First-principles data

HSE06 on r2SCAN geometries run on amorphous indium-zinc oxide (5:1 In:Zn), O atom (bonded to 4 In; 2.84 Å from the defect) at an O vacancy holding two H (charge +2; as one H on metal and a hydroxyl; the missing O was bonded to 2 In and 1 Zn; nearest metals Zn at 1.8 Å, In at 2.2 Å, In at 2.5 Å, In at 3.4 Å and In at 3.4 Å) (remark: such values missed their lab check; a learned potential made the glass) finished: ¹⁷O QCC (C_Q) = 2.59 MHz
HSE06 on r2SCAN geometries run on amorphous indium-gallium oxide (1:5 In:Ga), O atom (bonded to 3 Ga; 2.71 Å from the defect) at an O vacancy holding one H (charge +1; as H on metal; the missing O was bonded to 4 Ga; nearest metals Ga at 1.9 Å, Ga at 2.1 Å, Ga at 2.5 Å, Ga at 2.7 Å and Ga at 3.0 Å) (remark: such values missed their lab check; a learned potential made the glass; the structure isn't a minimum in HSE06; includes a lasting rearrangement of the glass) finished: ¹⁷O QCC (C_Q) = 7.35 MHz
LAK on r2SCAN geometries run on amorphous In-Ga-Zn oxide (In:Ga:Zn = 2:1:3), O atom (bonded to 1 Ga and 3 Zn; 3.48 Å from the defect) at interstitial H (charge -1; as a hydroxyl; nearest metals Zn at 2.5 Å, Zn at 2.5 Å, In at 2.7 Å, Ga at 2.7 Å and Zn at 3.2 Å) (remark: such values missed their lab check; a learned potential made the glass; it may ionize in a larger cell; metals trap two of the electrons, and in HSE06 such forms are almost never as stable as charge +1) finished: ¹⁷O QCC (C_Q) = -1.73 MHz
r2SCAN with semicore states run on amorphous gallium-zinc oxide (1:2 Ga:Zn), O atom (bonded to 4 Zn at 1.90 to 2.04 Å), defect-free quenched configuration #4 (remark: such values missed their lab check; a learned potential made the glass) finished: ¹⁷O QCC (C_Q) = 1.87 MHz